Simulation summary

| Compound | Space group | System | Method | Remark | Result |
|---|---|---|---|---|---|
| Pb3ZrTi2O9 | Pmm2 | - | PBEsol0 | - | calculated largest spacing between adjacent energy levels near the Fermi level 4.160 eV; calculated energy gap between occupied and unoccupied states 4.160 eV |
| ZrCo2 | Fd-3m | niobium-for-zirconium substitution, 1 in 8 | LDA | - | mean density of states in a window of roughly ±0.4 eV centred on EF 1.216 states/eV per atom |
| Bi4PO4Cl | C2/m | - | PBE | without LO-TO splitting | maximum zone-center phonon frequency (no LO-TO splitting) 467 cm-1 |
| Si3Ge2Sn | P3m1 | (11-20) slab, 4.0 Å film, hydrogen-capped | PBEsol | - | electron affinity 3.06 eV |